With r2SCAN on HSE06 geometries, we obtain for a Ruᵢ center in alpha-Al₂O₃ in #167 (charge +1, spin 1/2, about Ci symmetry, nucleus: Al with 6 O at 1.84 to 2.05 Å, 2.84 Å from the atom with the most spin, mean of 2 alike) a quadrupole coupling eQVzz/h of ²⁷Al of -1.86 MHz and a net spin on the atom (in its Voronoi cell) of -0.001 electrons.